First-principles data

- amorphous phase of In-Ga-Zn-O with 2:1:1 cation stoichiometry, O atom (bonded to 1 In, 2 Ga and 1 Zn; 2.12 Å from the defect) at interstitial H (charge +1; as a hydroxyl; nearest metals In at 2.5 Å, In at 2.5 Å, Ga at 2.5 Å, Ga at 2.5 Å and In at 2.9 Å): DFT-r2SCAN (remark: not checked against measurements; a learned potential made the glass; without the cell's charged background, about 0.2 eV higher per unit of positive charge; with the core hole its sign may differ) initial-state O 1s binding-energy shift (relative to its element's mean in the defect-free film) 0.75 eV, initial-state O 1s binding-energy shift (relative to the same atom without the defect) 0.14 eV
- second transition state in the aqueous cleavage of the Si-O bond of Si(OH)3-OB(OH)3⁻ (a cluster model of borosilicate glass) by two HF, 3 further explicit waters, etchant at 1 mol/L, its parts already together, associative path; at this point: H transfer: ωB97M-V/SMD//B3LYP-D4 Si-O Wiberg bond order (bond to the leaving group) 0.58, intrinsic atomic orbital charge on the central Si 1.90 e, intrinsic atomic orbital charge on the leaving O -0.91 e
- MgO, nearest-neighbor B<sub>Mg</sub>–Va<sub>Mg</sub> pair, charge 0, spin 1/2, about Cs symmetry: DD-PBE0 on HSE06 geometries (remark: HSE06, which gave the structure, may spread the hole too far) net spin on all the B atoms 0.00 electrons, net spin on all the Mg atoms -0.01 electrons, net spin on all the O atoms 1.01 electrons
- triclinic Ge<sub>4</sub>S<sub>3</sub>Se (P-1, triclinic), Hf<sub>Ge</sub>, an ordered alloy, on the 2i site with 3 S neighbours at a mean 2.44 Å: r2SCAN+rVV10 with HSE06 band edges (remark: such peaks were too low in GaN) emission peak if radiative (hole capture at charge +1) 0.62 eV
- sinoite (N<sub>2</sub>OSi<sub>2</sub>), Sc<sub>Si</sub>, charge +1, spin 1, about C1 symmetry, nucleus: N with 2 Si at 1.73 Å and 1 Sc at 2.08 Å, 3.0 Å from the atom with the most spin: DFT-HSE06 principal ¹⁴N hyperfine value (smallest in size) -6.50 MHz, principal ¹⁴N hyperfine value (middle in size) -6.89 MHz, principal ¹⁴N hyperfine value (largest in size) 45.9 MHz, core-polarization part of the isotropic ¹⁴N hyperfine coupling -17.2 MHz
- a Si vacancy near the interface of Al2O3 on Si(001), 8.6 Å into the Si from interface 1, the upper (001) face of Si against Al2O3, at a site bonded to 4 Si, Fermi level at the VBM of Si, against Si: DFT-r2SCAN (remark: one site in one model; the defect moves or rebonds away from this site; not checked against measurements) formation energy (charge -1) 4.32 eV
- AlAs (F-43m) with Si on 3.12% of the Al sites (6.8×10²⁰ cm⁻³), periodic array of neutral dopants, at the undoped r2SCAN lattice, no spin-orbit coupling: TASK on r2SCAN geometries (remark: the same calculation in HSE06 missed its lab check) calculated change in the band gap on doping (between the host-like band edges) -0.066 eV
- monoclinic O<sub>2</sub>Zr (P2<sub>1</sub>/c, monoclinic), nearest-neighbor Al<sub>Zr</sub>–Va<sub>O</sub> pair, charge +2, spin 1/2, on the O site with 3 Zr at a mean 2.09 Å, about C1 symmetry, nucleus: Zr with 6 O at 2.02 to 2.22 Å, 2.15 Å from the atom with the most spin: r2SCAN on HSE06 geometries (remark: the isotropic part lacks core polarization; in a test radical the isotropic part was over 25% off the all-electron value) axial ⁹¹Zr hyperfine coupling b (A∥ = a + 2b) 0.52 MHz
- amorphous phase of In-Ga-Zn-O with 2:1:2 cation stoichiometry, O atom (bonded to 1 In and 3 Zn; 2.84 Å from the defect) at an O vacancy (charge 0; the missing O was bonded to 1 In and 3 Zn; nearest metals Zn at 1.5 Å, In at 1.9 Å, Zn at 2.3 Å, Zn at 2.5 Å and Zn at 3.7 Å): HSE06 on r2SCAN geometries (remark: such values missed their lab check; a learned potential made the glass) quadrupole coupling C_Q of ¹⁷O 4.98 MHz
- wurtzite-type GaN with calcium substituted on 8.33% and titanium on 8.33% of the cation sites, (0001) film at +2% biaxial strain, one quasi-random Ga40Ca4Ti4N48 cell, lowest unconstrained path found for polarization reversal in 48 formula units: DFT-r2SCAN (remark: not checked against measurements) switching barrier 79.0 meV per formula unit
- cleavage of the Al–N bond by HF in water for the Al(OH)F(H<sub>2</sub>O)-NHAl(OH)<sub>2</sub>(H<sub>2</sub>O) cluster model of AlN, 3 further explicit waters, etchant at 1 mol/L, a path on which the metal first binds the new group: r2SCAN-D4/SMD//B3LYP-D4 (remark: this method missed its lab check; the metal has fewer neighbors than in many solids, so may react far more easily than its film; the metal may hold too few waters; ωB97M-V's barriers on metals are below measured ones; forms with a further bridge, which can be much lower, were left out) Gibbs energy barrier at 25 °C (largest rise from the reactants or any minimum reached first) 50.2 kJ/mol, log10 of the Eyring rate per bond in s⁻¹ (25 °C, 1 mol/L of etchant) 4.0
- SiHCl3 adsorbed on Si(111), with one Cl on each top Si atom, coverage 0.87 per nm², intact: r2SCAN+rVV10 shortest nonbonded distance from adsorbate Cl to surface Cl 3.69 Å, largest change in Si-Cl bond length on adsorption 0.001 Å, largest change in Si-H bond length on adsorption 0.000 Å
- CH<sub>3</sub>O adsorbed on CH<sub>2</sub>CHCHCH<sub>2</sub>-precovered Mo(110) with 1.8 CH<sub>2</sub>CHCHCH<sub>2</sub> per nm², 1.12 nm² cell: RPBE//rev-vdW-DF2 (remark: the same calculation in rev-vdW-DF2 missed its lab check on clean surfaces; the layer has a lower arrangement that the search missed) formation energy (against CH4(g), H2O(g) and H2(g)) 0.44 eV, change in adsorption energy from the clean surface (positive if weaker) 0.13 eV
- the transition state of the gas-phase ligand exchange MoCp2Cl2 + SiH3N(CH3)2 → Mo(N(CH3)2)Cp2Cl + SiH3Cl, singlet path, step 2 of 2: ωB97X-D3(BJ) Mo-Cl distance (bond that the reaction breaks) 3.56 Å, Mo-Cl Mayer bond order (bond that the reaction breaks) 0.06, Si-N distance (bond that the reaction breaks) 2.03 Å, Si-N Mayer bond order (bond that the reaction breaks) 0.65, Mo-N distance (bond that the reaction forms) 2.37 Å, Mo-N Mayer bond order (bond that the reaction forms) 0.49
- ZrC (Fm-3m), dissolved Cr, rich limits set by the pure elements or spontaneous vacancies, ignoring other compounds: PBEsol on r2SCAN geometries (remark: the same calculation in r2SCAN missed its lab check; this route is in doubt) equilibrium activation energy of diffusion by Zr vacancies, from its most stable site (Zr-rich) 11.02 eV, equilibrium activation energy of diffusion by Zr vacancies, from its most stable site (C-rich) 10.05 eV
- the reactant complex of the gas-phase protolysis Rh(acac)(cod) + (CH3)2NNH2 → Rh(CH3N(CH3)NH)(cod) + Hacac, singlet; Hacac: acetylacetone (enol), acac: acetylacetonate, cod: 1,5-cyclooctadiene: PBE0-D3(BJ)//ωB97X-D3(BJ) (remark: not checked against measurements) enthalpy at 298 K relative to the separated reactants -16.8 kJ/mol
- (10-10) surface of GaN with one NH<sub>2</sub> group bonded to each outermost gallium and one hydrogen atom to each outermost nitrogen, band of the antisymmetric Hf-Cl stretch of Cl bonded to Hf (mixed with the skeletal bend at Ga bonded to four N; one mode per cell) at the reacting site after the step N-H* + HfCl4 → N-HfCl3* + HCl, 1.0 nm² cell: rev-vdW-DF2 (remark: the product may have lower forms) mean length of the stretching bonds 2.453 Å
- the reaction SiH4* + Br* → SiH3* + HBr* on Si-terminated Mo3Si(110) precovered with 7.4 Br per nm², 1.35 nm² cell: harmonic transition-state theory on r2SCAN+rVV10//rev-vdW-DF2 (remark: the same calculation in rev-vdW-DF2 missed its lab check on clean surfaces' barriers; the barrier may be too high, as the path starts above the reactants' lowest state; the layer rearranges into a higher form than its reference, and a lower one may exist; only an estimate, as no saddle converged) log10 of the forward rate constant in s⁻¹ (200 °C, per site at unit coverages) -25.8, log10 of the forward rate constant in s⁻¹ (300 °C, per site at unit coverages) -19.5, log10 of the forward rate constant in s⁻¹ (400 °C, per site at unit coverages) -15.0
- the reaction cyclo[C(CH2CH3)(SiH3)CHCHCHCH]* → (EtCp)* + SiH3* on Co/Si-terminated CoSi2(110): harmonic transition-state theory on r2SCAN+rVV10//rev-vdW-DF2 (remark: the same calculation in rev-vdW-DF2 missed its lab check on barriers; a lower path, on which other bonds change too, may exist; it probably has a faster way to split) log10 of the forward rate constant in s⁻¹ (200 °C) -9.1, log10 of the forward rate constant in s⁻¹ (300 °C) -5.1, log10 of the forward rate constant in s⁻¹ (400 °C) -2.3, log10 of the backward rate constant in s⁻¹ (300 °C, per site at unit coverages) -12.0, log10 of the reaction probability per collision from the gas (300 °C) -7.0
- c-BN, nearest-neighbor Si<sub>B</sub>–Si<sub>B</sub> pair, charge +1, spin 1/2, about C2v symmetry, nucleus: N with 4 B at 1.57 to 1.59 Å, 2.98 Å from the atom with the most spin, mean of 2 alike: DFT-HSE06 principal ¹⁴N hyperfine value (smallest in size) 9.19 MHz, principal ¹⁴N hyperfine value (middle in size) 9.21 MHz, principal ¹⁴N hyperfine value (largest in size) 9.82 MHz, core-polarization part of the isotropic ¹⁴N hyperfine coupling 0.21 MHz
- metal–insulator–metal stack (P42/nmc Hf<sub>0.5</sub>Zr<sub>0.5</sub>O<sub>2</sub> (100) film, TiN (111) electrodes with N termination, short-circuited), 8 cation planes thick, ordered alloy, clamped to the polar phase's lattice, pseudocubic indices, fourfold axis in the plane along the polar phase's long axis, rock-salt TiN strained to fit the film, abrupt single-domain model, at the narrower of its two interfaces: r2SCAN+rVV10 (remark: not checked against measurements; the film didn't stay uniform, so its phase and any polarization are only the starting ones; an electrode reconstructed; the film reconstructed here) areal density of contacts from the film's Zr to the electrode's N 3.8 per nm², shortest length of contacts from the film's Zr to the electrode's N 2.28 Å, mean length of contacts from the film's Zr to the electrode's N 2.36 Å, areal density of contacts from the film's Hf to the electrode's Ti 11.4 per nm², shortest length of contacts from the film's Hf to the electrode's Ti 2.88 Å, mean length of contacts from the film's Hf to the electrode's Ti 3.38 Å
- indium zinc oxide (amorphous, 1 In per 2 Zn), Zn atom (bonded to 4 O; 2.41 Å from the defect) at interstitial H (charge -1; as a hydroxyl; nearest metals Zn at 2.4 Å, Zn at 2.5 Å, Zn at 2.5 Å, Zn at 2.5 Å and In at 3.1 Å): DFT-r2SCAN (remark: not checked against measurements; a learned potential made the glass; it may ionize in a larger cell; metals trap two of the electrons, and in HSE06 such forms are almost never as stable as charge +1; includes a lasting rearrangement of the glass; without the cell's charged background, about 0.2 eV higher per unit of positive charge; with the core hole its sign may differ) initial-state Zn 1s binding-energy shift (relative to its element's mean in the defect-free film) -0.22 eV, initial-state Zn 1s binding-energy shift (relative to the same atom without the defect) 0.09 eV
- initially clean asymmetric-dimer Ge(100)-p(2×2) with Br added to a coverage of 6.3 × 10¹⁴ atoms/cm², recoil ejection of GeBr from the surface, kick along the outward normal to the group GeBr as a whole, which has 3 Ge-Ge bonds to the surface and whose Ge lies 2.18 Å below the highest atom, 1.28 nm² cell at 0 K: DFT-r2SCAN (remark: Bader's method divides the host's own bonds unreliably) Bader charge of the kicked Ge (before the kick) 0.39 e, mean Bader charge of the Ge bonded to it (before the kick) 0.13 e
- Zn on Al's site near the interface of amorphous Al2O3 on amorphous InGa3Zn2O8, 0.7 Å into the amorphous Al2O3 from interface 1, at a site bonded to 6 O, Fermi level at the VBM of amorphous InGa3Zn2O8, against hcp Zn and fcc Al: HISS (remark: one site in one model; not converged with the cell's size; a hybrid's energy for a metal is a doubtful reference; not checked against measurements) formation energy (charge +1) 5.69 eV
- amorphous In-Ga oxide (In:Ga = 3:1), O atom (bonded to 3 In and 1 Ga at 1.86 to 2.33 Å), defect-free, quenched sample 7: LAK on r2SCAN geometries (remark: such values missed their lab check; a learned potential made the glass) quadrupole coupling C_Q of ¹⁷O -2.05 MHz
- amorphous phase of In-Ga-Zn-O with 1:3:2 cation stoichiometry, Ga atom (neighbours O at 1.86, 1.88 and 2.01 Å; nearest metal Zn at 2.61 Å; 2.84 Å from the defect) with the most spin in its sphere at an O vacancy holding one H (charge 0; as H on metal; the missing O was bonded to 1 In and 2 Ga; nearest metals Ga at 1.7 Å, In at 2.2 Å, Ga at 2.8 Å, Ga at 2.8 Å and Ga at 3.3 Å): HSE06 on r2SCAN geometries (remark: not checked against measurements; a learned potential made the glass; this method's Ga and In couplings were 30 to 70% too small in two measured radicals; the isotropic part lacks core polarization; this form is never the stable one in HSE06) isotropic ⁶⁹Ga hyperfine coupling 3573 MHz, principal ⁶⁹Ga hyperfine value (smallest in size) 3496 MHz, principal ⁶⁹Ga hyperfine value (middle in size) 3496 MHz, principal ⁶⁹Ga hyperfine value (largest in size) 3728 MHz
- amorphous In-Ga-Zn oxide (In:Ga:Zn = 2:3:1), O atom (neighbours Ga at 1.92 Å (which has 5 O), In at 2.13 Å (6 O), In at 2.19 Å (6 O), Zn at 2.36 Å (5 O)), defect-free, quenched sample 5, rearranged to a lower form, 1 eV broadening, energy scale calibrated to ZnO's measured peak: r2SCAN with half a core hole (remark: not checked against measurements; a learned potential made the glass) peak cross-section of the O K-edge absorption (1st of 4 peaks) 1.07 Mb, peak cross-section of the O K-edge absorption (2nd of 4 peaks) 0.82 Mb, peak cross-section of the O K-edge absorption (3rd of 4 peaks) 0.76 Mb, peak cross-section of the O K-edge absorption (4th of 4 peaks) 0.50 Mb
- indium gallium oxide (amorphous, 1 In per 2 Ga), O atom (bonded to 1 In and 2 Ga at 1.81 to 2.21 Å), defect-free, quenched sample 6: r2SCAN with semicore states (remark: such values missed their lab check; a learned potential made the glass) quadrupole coupling C_Q of ¹⁷O 5.40 MHz
- amorphous In-Ga-Zn oxide (In:Ga:Zn = 5:1:6), O atom (bonded to 1 In, 1 Ga and 1 Zn; to 2 In, 1 Ga and 1 Zn without the defect; 3.84 Å from the defect) at interstitial H (charge +1; as a hydroxyl; nearest metals In at 2.6 Å, Zn at 2.7 Å, In at 2.8 Å, In at 2.8 Å and Ga at 2.9 Å): DFT-r2SCAN (remark: not checked against measurements; a learned potential made the glass; without the cell's charged background, about 0.2 eV higher per unit of positive charge; with the core hole its sign may differ) initial-state O 1s binding-energy shift (relative to its element's mean in the defect-free film) -0.03 eV, initial-state O 1s binding-energy shift (relative to the same atom without the defect) -0.14 eV
- rearranged form of hydroxylated tetragonal SrTiO3(001), SrO-ended, with OH that bridge two Sr and lattice OH, after adsorbing 1.7 HF per nm², reaction HF(g) → HF(surface, split or whole), 1.21 nm² cell: RPBE//r2SCAN+rVV10 (remark: not checked against measurements) mean reaction energy (from zero up to this coverage) -1.29 eV, mean reaction energy (from 0.8 per nm² up to this coverage) -1.27 eV
- monoclinic HfO2 (P21/c), interstitial Fe, net spin 2 μB at charge 0 and 1 μB at charge -1: DD-r2SCAN mass-weighted displacement ΔQ between the charge states (0/-1) 3.68 amu^½ Å, largest displacement of an atom between the charge states (0/-1) 0.33 Å
- trigonal NNb<sub>2</sub> (P-31m, trigonal), migration of the carbon interstitial, at rest C takes a site of N and pushes that atom out: PBEsol on rescaled r2SCAN geometries (remark: not checked against measurements; the lowest interstitial has a host atom off its site, which may take a high barrier to reach; in the undisturbed crystal it would dissolve less, bind to vacancies more strongly and perhaps move faster; reaching this path from the most stable site may cost more) migration barrier for diffusion within the (001) plane (without zero-point energy) 3.18 eV, migration barrier for diffusion within the (001) plane (with zero-point energy from r2SCAN) 3.14 eV